According to r2SCAN+rVV10 with HSE06 band edges, Cmcm Hf3AlN(001) on P-3m1 CaMg2Bi2(0001) (remark: this method failed a lab check: a barrier's change between two metals on one substrate) has an electron injection barrier of 0.303 eV.

At the r2SCAN+rVV10 with HSE06 band edges level, Cu3Sn (100) on top of TeO3 (0001), lattice match 2 (remark: this method failed a lab check: a barrier's change between two metals on one substrate) shows an electron injection barrier of -0.215 eV and a hole injection barrier of 3.36 eV.

According to r2SCAN with HSE06 band edges, Mn5Si3/Si (110) has an electron injection barrier of 0.445 eV and a hole injection barrier of 0.674 eV.

At the r2SCAN+rVV10 with HSE06 band edges level, ScGe (111) on top of Te2SO7 (010) (remark: this method failed a lab check: a barrier's change between two metals on one substrate) shows an electron injection barrier of 1.14 eV and a hole injection barrier of 3.69 eV.

According to r2SCAN+rVV10 with HSE06 band edges, Pm-3m CuAu3(110) on Pna21 CdP2(100) (remark: this method failed a lab check: a barrier's change between two metals on one substrate) has an electron injection barrier of 1.11 eV and a hole injection barrier of 1.01 eV.

At the r2SCAN+rVV10 with HSE06 band edges level, Ag (111) on top of BaMg2Bi2 (0001) (remark: this method failed a lab check: a barrier's change between two metals on one substrate) shows an electron injection barrier of 0.344 eV.

According to r2SCAN+rVV10 with HSE06 band edges, CoSi2 (111) on top of MgAl2Se4 (0001) (remark: this method failed a lab check: a barrier's change between two metals on one substrate) has an electron injection barrier of 1.01 eV and a hole injection barrier of 0.952 eV.

According to r2SCAN+rVV10 with HSE06 band edges, I4/mmm NbPd3(001) on P-3m1 CaMg2N2(10-11) (remark: this method failed a lab check: a barrier's change between two metals on one substrate) has an electron injection barrier of 1.43 eV and a hole injection barrier of 1.88 eV.

According to r2SCAN+rVV10 with HSE06 band edges, the graphite/single-layer GaSe contact (remark: this method failed a lab check: a barrier's change between two contacts, against spectra) has an electron injection barrier of 1.21 eV and a hole injection barrier of 1.78 eV.

At the r2SCAN+rVV10 with HSE06 band edges level, monolayer WSi2N4 on TaN(110) (remark: the sheet didn't stay whole; this method failed a lab check: a barrier's change between two contacts, against spectra) shows an electron injection barrier of 0.569 eV and a hole injection barrier of 2.13 eV.

At the r2SCAN+rVV10 with HSE06 band edges level, the NbSe2/single-layer WS2 contact (remark: this method failed a lab check: a barrier's change between two contacts, against spectra) shows an electron injection barrier of 1.73 eV and a hole injection barrier of 0.336 eV.

According to r2SCAN+rVV10 with HSE06 band edges, the Rh (001)/CaWO4 (001) interface has an electron injection barrier of 1.93 eV.

At the r2SCAN+rVV10 with HSE06 band edges level, NbAs (103) on top of Mg2Ge (111) (remark: this method failed a lab check: a barrier's change between two metals on one substrate) shows an electron injection barrier of 0.297 eV and a hole injection barrier of 0.124 eV.

According to r2SCAN with HSE06 band edges, Ti2AlC/InAlP2 (001) (remark: this method failed a lab check: a barrier's change between two contacts on one III–V crystal; this method failed a lab check: a barrier's change between two nitrides or other such compounds on Si or Ge) has an electron injection barrier of 0.928 eV and a hole injection barrier of 1.30 eV.

At the r2SCAN+rVV10 with HSE06 band edges level, Pd (100) on top of Bi2TeO6 (010) (remark: this method failed a lab check: a barrier's change between two metals on one substrate) shows an electron injection barrier of 0.554 eV and a hole injection barrier of 2.41 eV.

According to r2SCAN+rVV10 with HSE06 band edges, hexagonal YSi2 (10-10) on top of AlInAs2 (100) [zincblende (110)] (remark: this method failed a lab check: a barrier's change between two metals on one substrate) has an electron injection barrier of 0.344 eV and a hole injection barrier of 1.05 eV.